Computed values

We ran HSE06 on C2SiSn (Pna21, orthorhombic) and found that its calculated direct band gap is 3.26 eV. We ran HSE06 on F4Li2Mg (P4122, tetragonal) and found that its calculated direct band gap is 10.19 eV. When As4CdMgSi2 (I-4, tetragonal) is calculated with HSE06, the calculated direct band gap is 1.91 eV, the theoretical density is 4.32 g cm⁻³ and the ΔE vs. competing phases is -2 meV atom⁻¹. We ran HSE06 on PbIn2S4 (Pnma) and found that its calculated direct band gap is 2.46 eV and its bandgap calculated with spin–orbit coupling (SOC) is 2.02 eV.